DFT results

| compound | space group | method | energy relative to the Pbcn phase [meV per atom] |
|---|---|---|---|
| rutile titania | #136 | GFN1-xTB (tight binding) | 38.65 |